HSE06 at r²SCAN's lattice run on hexagonal GaN, B(Ga)–V(Ga) complex, C1-symmetric defect with net charge -3 (remark: the defect has a further local mode, which wasn't calculated; further local modes may be missing) finished: bond length B-N (the shortest at the defect) = 1.516 Å